Formula  Symmetry  Case  Method  Remark  Result
gas-phase reaction WF6(PMe3) → WF6 + PMe3  -  -  a collision-limit estimate on ωB97M-V//PBE0-D3(BJ)  not checked against measurements  common logarithm of an upper bound on the high-pressure-limit rate constant in s⁻¹ at 200 °C 11.0; common logarithm of an upper bound on the high-pressure-limit rate constant in s⁻¹ at 300 °C 12.1; common logarithm of an upper bound on the high-pressure-limit rate constant in s⁻¹ at 400 °C 12.9
polar orthorhombic (Pca21) HfO2 with Sn on 6.25% of the cation sites  -  (001) film at -2% biaxial strain, one quasi-random Hf30Sn2O64 cell, single domain, axis 1 the long one and 3 along the polarization as counted from fluorite  DFT (LDA)  not checked against measurements  C44 100 GPa; C55 109 GPa; C66 159 GPa
3.0×10²¹ cm⁻³ Al-doped SiC (polytype 4H, P63mc, C-site dopant fraction 6.25%)  -  dopants: neutral and periodic, site: hexagonal, neighbors: 4 Si, lattice: undoped r2SCAN, site symmetry: 3m, SOC: off  TASK on r²SCAN geometries  not checked against measurements; another form is close in energy, and other methods may prefer it  host-core-aligned shift of the valence band maximum (VBM) with doping -0.278 eV; unfolded weight at the valence band edge E_v 70 %; Al character of the VBM 0.3 %; E_v(minority spin) − E_v(majority spin) 0.008 eV
sapphire (aluminum(III) oxide)  -  substitutional carbon on the aluminum site, lowest formation energy configuration for each q  DFT-HSE06  not checked against measurements  relaxation volume of the defect with charge -1, electron chemical potential at the VBM 1.7 Å³; relaxation volume in charge state -1 with the Fermi level at the conduction band minimum -6.5 Å³; slope of defect formation energy vs. (001) biaxial tensile strain, charge state -1, Fermi level at VBM -62 meV/%; dE_f/dε (uniaxial stress ∥ [100], tensile ε > 0, q = -1, E_F = E_VBM) -22 meV/%
SiHF on the mixed cobalt/silicon-terminated CoSi (100) surface  -  -  r²SCAN+rVV10//rev-vdW-DF2  the same calculation in rev-vdW-DF2 missed its lab check; the slab's lower magnetic state isn't used  formation energy taking HF(g), SiH4(g) and H2(g) as reference states -2.26 eV
SiMe3(OEt) adsorbed on Si(100)-(2×1), with one Cl on each dimer atom  -  non-dissociative adsorption, θ = 0.85 nm⁻²  HSE06-D3//r²SCAN+rVV10  not checked against measurements  ΔE_ads (negative means binding) -0.45 eV
amorphous 1:2:1 indium-gallium-zinc oxide  -  Ga atom (bonded to 5 O; 3.94 Å from the defect) at interstitial H (charge -1; as H on metal; nearest metals Zn at 1.7 Å, In at 2.0 Å, In at 2.6 Å, Zn at 3.0 Å and Ga at 3.1 Å)  HSE06 on r²SCAN geometries  such values missed their lab check; a learned potential made the glass; usually not the lowest form at this charge  ⁷¹Ga C_Q -25.5 MHz
bare Cu(111)  -  reaction [C5HF6O2]* + Ru(EtCp)2 → EtCp* + [C5HF6O2]Ru(EtCp)* (Ru(EtCp)2 = bis(ethylcyclopentadienyl)ruthenium) at a full inhibitor layer of hexafluoroacetylacetone (enol) (bound by Hhfac → C5HO2F6* + ½ H2; 2.7 per nm²), 1.48 nm² cell, gas at 10 Pa  transition-state theory on r²SCAN+rVV10  not checked against measurements; from a constrained structure, not a true saddle; with estimated vibrations  log10 of the attempt frequency for reaction from the adsorbed state in s⁻¹ at 250 °C 13.9; common logarithm of the forward reaction rate coefficient (per second, from the adsorbed state) at 250 °C -24.9
isolated B⁰–Tc⁰ atom pair  -  lowest-energy state found, zero impact parameter, as a function of c.m. collision energy  scalar-relativistic CCSD(T)  not checked against measurements  closest-approach distance at 1000 eV 0.3799 angstrom; closest-approach distance at 3000 eV 0.2384 angstrom
the gas-phase dissociation LiCl⁺ → Li + Cl⁺  -  -  ωB97M-V//ωB97X-D3(BJ)  not checked against measurements  E_diss at 0 K 8.14 eV
second transition structure in the reaction where the OH⁻ anion cleaves the Si–N bond of SiH(OH)2–NHSiH3 (a molecular model of silicon nitride) in water  -  3 further explicit waters, etchant at 1 mol/L, associative path; at this point: H transfer  B3LYP-D4/C-PCM  -  Si(central)–N(leaving) bond length 1.926 angstrom; modulus of the imaginary frequency ω_i 1072 1/cm
gas-phase dissociation Zn(OH)(acac) → Zn(acac) + OH  -  acac: acetylacetonato  PBE0-D3(BJ)//ωB97X-D3(BJ)  not checked against measurements  BDE at 0 K 4.06 eV
hydroxylated low-cristobalite SiO2(101) with 4.9 non-geminal silanols per nm²  -  etch step (*NH)2(*O)SiF + H2O(g) → (*NH)(*O)SiF(OH) + *NH2 (H2O breaking the Si-N back bond; NH in place of two of the site's O neighbours), lateral cell area of 1.63 nm²  r²SCAN+rVV10  this method missed its lab check on barriers  intrinsic barrier from the adsorbed state 1.40 eV; E_TS relative to the separated reactants 0.73 eV; reverse barrier from an intermediate 0.93 eV
splitting of CH3CCHCCH3* into CH3CCH* + CH3C* on the mixed aluminum/nickel-terminated NiAl(110) surface  -  -  rev-vdW-DF2  -  stretched C–C distance of the dissociating bond in the transition state 1.89 angstrom; rigid-slab imaginary frequency at the first-order saddle point, given as a positive number 361 1/cm; net Bader charge of the adsorbate at the transition state -2.11 e; change in forward activation energy on including zero-point energy -0.05 eV
Si(001)-(2×1):H at −3.0% in-plane strain  -  neutral Sb atom on Si's site, periodic cell with a 2.22 nm² cross section  r²SCAN+rVV10  a state is metallic, and so sensitive to the k-mesh  change in the cell's outward dipole (with Sb in the top atomic layer, from the slab with Sb in the ninth atomic layer) 0.72 e Å; change in the cell's outward dipole (with Sb in the second atomic layer, from the slab with Sb in the ninth atomic layer) 0.52 e Å; change in the cell's outward dipole (with Sb in the third atomic layer (between the dimer rows), from the slab with Sb in the ninth atomic layer) 0.46 e Å; change in the cell's outward dipole (with Sb in the third atomic layer (under a dimer row), from the slab with Sb in the ninth atomic layer) 0.46 e Å; change in the cell's outward dipole (with Sb in the fourth atomic layer (between the dimer rows), from the slab with Sb in the ninth atomic layer) 0.43 e Å; change in the cell's outward dipole (with Sb in the fourth atomic layer (under a dimer row), from the slab with Sb in the ninth atomic layer) 0.43 e Å
gallium monoarsenide (GaAs)  -  pair made of substitutional oxygen on the arsenic site and substitutional boron on the gallium site, lowest formation energy configuration for each q  DFT-HSE06  -  ε(+1/-1) − E_v 0.71 eV; pressure derivative of the (+1/-1) level position above the valence-band maximum -63 meV/GPa; pressure derivative of the (+1/-1) level depth below the conduction-band minimum 181 meV/GPa
titanium (Ti)  P6_3/mmc  [0001] tensile deformation with full transverse and shear relaxation  DFT-r2SCAN  in r2SCAN the structure is unstable, or nearly so, even before it's strained  volumetric strain at a tensile strain of 30% 12.2 %; volumetric strain at a tensile strain of 32.5% 13.7 %; volumetric strain at a tensile strain of 35% 15.5 %; volumetric strain at a tensile strain of 37.5% 17.1 %; volumetric strain at a tensile strain of 40% 19.1 %; volumetric strain at a tensile strain of 42.5% 20.8 %
gas-phase reaction Ti(tBu)(OMe)3 → TiH(OMe)3 + Me2C=CH2  -  -  ωB97M-V//PBE0-D3(BJ)  not checked against measurements  single-step barrier height in enthalpy at 298 K 154.6 kJ/mol; one-step free-energy barrier, ΔG‡, at T = 298 K and p = 1 bar 157 kJ/mol; one-step free-energy barrier, ΔG‡, at T = 500 K and p = 1 bar 158 kJ/mol; one-step free-energy barrier, ΔG‡, at T = 700 K and p = 1 bar 157 kJ/mol
an isolated pair of neutral He and N atoms  -  lowest electronic state found, relative to the separate atoms  scalar-relativistic Hartree-Fock  not checked against measurements  energy relative to the separated atoms at R = 0.05 Å 3044.0 eV; energy relative to the separated atoms at R = 0.07 Å 1972.1 eV; energy relative to the separated atoms at R = 0.1 Å 1211.3 eV; energy relative to the separated atoms at R = 0.125 Å 877.0 eV; energy relative to the separated atoms at R = 0.15 Å 663.7 eV; energy relative to the separated atoms at R = 0.2 Å 409.5 eV
reaction Pt(MeCp)(CH3)3* + H* → Pt(CH3)3* + MeCpH* on Si-terminated PtSi(011) (axes b < a < c)  -  MeCpH: 1-methylcyclopentadiene  r²SCAN+rVV10//rev-vdW-DF2  the same calculation in rev-vdW-DF2 missed its lab check; the saddle is only one stage's, and another may be higher; a much lower path may exist; DFT didn't follow the whole path  reaction barrier referenced to the separately adsorbed reactants 1.54 eV
initially bare Al(100), after adsorbing 18.9 O per nm²  -  1.27 nm² cell  r²SCAN+rVV10  a rebuilt layer, which a real surface needn't reach; from a provisional projection  pre-modification mean ICOHP of the Al-Al back bonds that survive, at surface Al that becomes bonded to 2 added O -1.78 eV; final-state average ICOHP of the unbroken back bonds to Al of surface Al atoms having 2 added O neighbors -1.42 eV
amorphous InGaZnO4 (cooled at 3 K/ps)  -  O atom (bonded to 2 Ga and 1 Zn; 2.56 Å from the defect) at interstitial H (charge +1; as a hydroxyl; nearest metals Ga at 2.3 Å, Ga at 2.7 Å, In at 2.8 Å, Zn at 2.9 Å and In at 3.0 Å)  DFT-r2SCAN  such values missed their lab check; a learned potential made the glass; includes a lasting rearrangement of the glass  C_Q(¹⁷O) 4.60 MHz; asymmetry η_Q of the quadrupole coupling tensor 0.60
β-trisilicon tetranitride  -  pair made of the nitrogen vacancy and substitutional titanium on the silicon site, charge -3, spin 1, on the N site with 3 Si at a mean 1.74 Å, about Cs symmetry  PBEsol on HSE06 geometries  the ground state is unsure  integrated spin density summed over all N sites 0.37 electrons; integrated spin density summed over all Si sites 0.47 electrons; integrated spin density summed over all Ti sites 1.15 electrons
isolated O⁰–Hg⁰ atom pair  -  lowest-energy state found, ratio of the interatomic potential to the unscreened nuclear repulsion  scalar-relativistic r²SCAN  not checked against measurements  ratio of the interatomic potential to the unscreened nuclear Coulomb repulsion at 0.5 Å 0.0537; ratio of the interatomic potential to the unscreened nuclear Coulomb repulsion at 0.6 Å 0.0354; ratio of the interatomic potential to the unscreened nuclear Coulomb repulsion at 0.7 Å 0.0237; ratio of the interatomic potential to the unscreened nuclear Coulomb repulsion at 0.8 Å 0.0160; ratio of the interatomic potential to the unscreened nuclear Coulomb repulsion at 0.9 Å 0.0109; ratio of the interatomic potential to the unscreened nuclear Coulomb repulsion at 1 Å 0.00737
a-In-Ga-Zn-O (In:Ga:Zn = 2:2:1) containing an H_i defect  -  mean over samples  HSE06 (relaxed in HSE06) + transition-state theory with r²SCAN prefactors  a learned potential made the glass; the activation energy is too high, to judge by measurements  activation energy for defect diffusion (charge +1, 100–400 °C) 1.26 eV
a-In-Zn-O (cation ratio In:Zn = 1:1)  -  In atom (bonded to 6 O; 3.18 Å from the defect) at interstitial H (charge -1; as H on metal; nearest metals In at 1.8 Å, Zn at 2.3 Å, Zn at 2.6 Å, Zn at 2.7 Å and In at 3.2 Å)  HSE06 on r²SCAN geometries  such values missed their lab check, which had only other elements; a learned potential made the glass; usually not the lowest form at this charge  ¹¹⁵In nuclear quadrupole coupling constant (C_Q) -124 MHz
transition state of the gas-phase protolysis MoCp(CO)2(NO) + N2H4 → Mo(NH2NH)(CO)2(NO) + CpH  -  singlet pathway  ωB97X-D3(BJ)  -  length of the breaking Mo–C bond 2.61 angstrom; Mo-C Mayer bond order (breaking bond) 0.63; length of the breaking H–N bond 1.39 angstrom; H-N Mayer bond order (breaking bond) 0.31; length of the forming Mo–N bond 2.14 angstrom; Mayer bond index for the forming Mo-N bond 0.84
a-Ga-Zn-O (cation ratio Ga:Zn = 1:5)  -  Zn atom (neighbours O at 1.97, 1.98, 2.01 and 2.02 Å; nearest metal Zn at 3.03 Å; 2.3 Å from the defect) at an O vacancy holding two H (charge +1; as two H on metals; the missing O was bonded to 2 Ga and 1 Zn; nearest metals Ga at 1.7 Å, Zn at 1.8 Å, Ga at 2.9 Å, Zn at 3.5 Å and Zn at 3.5 Å)  DFT-r2SCAN  a learned potential made the glass; this form is never the stable one in HSE06  atomic s spin population ρ_s in the PAW sphere -0.004 electrons; p component of the local spin magnetization in the PAW sphere -0.004 electrons; local d spin magnetization in the PAW sphere 0.010 electrons
clean (110) surface of molybdenum  -  reaction [C6H17N2Si]* + Mo(CO)6 → [C6H17N2Si]Mo(CO)5* + CO at a full inhibitor layer of bis(dimethylamino)dimethylsilane (bound by SiMe2(NMe2)2 → SiC6H17N2* + ½ H2; 2.0 per nm²), lateral cell area: 1.54 nm²  optB88-vdW//r²SCAN+rVV10  not checked against measurements; an unconfirmed saddle; other bonds change too  apparent activation energy relative to the separated reactants 1.42 eV; transition-state energy relative to the adsorbed state 2.08 eV
6-atom W cluster on bare WC(0001), ending in W  -  most stable cluster geometry obtained, surface reaction not included  RPBE  the same calculation in r2SCAN+rVV10 missed its lab check; a larger cell may hold a lower, longer shape  island binding energy per atom with respect to well-separated adatoms (> 0 if bound) 0.68 eV; E_detach (one atom to an isolated adatom) 1.09 eV; energy per atom above the bulk-metal reference 1.32 eV; binding energy per atom relative to free atoms (positive = bound) 6.34 eV; fragmentation energy into adsorbed clusters of 4 and 2 atoms 1.11 eV; fragmentation energy into adsorbed clusters of 3 and 3 atoms 2.01 eV
bare Ru(0001)  -  reaction Ru(tmm)(CO)3 → Ru(tmm)(CO)3* (between the inhibitors; Ru(tmm)(CO)3 = tricarbonyl(trimethylenemethane)ruthenium) at a full inhibitor layer of 1,2,4-triazole (bound by triazole → C2H3N3*; 3.8 per nm²), less one molecule per cell,, 1.57 nm² cell  rev-vdW-DF2//r²SCAN+rVV10  not checked against measurements; the inhibitors move aside, over an unknown barrier  energy change of reaction from isolated reactants to adsorbed products -2.30 eV
Si2Cl6 adsorbed on bare W(110)  -  coverage 0.88 per nm², intact  r²SCAN+rVV10  at best metastable, as a reacted form is lower in r2SCAN+rVV10  slab deformation energy 0.11 eV; adsorbate contribution to the deformation energy 0.12 eV; interaction energy between the deformed adsorbate and the deformed surface -1.10 eV; E_ads,nl (nonlocal dispersion part of the adsorption energy) -0.83 eV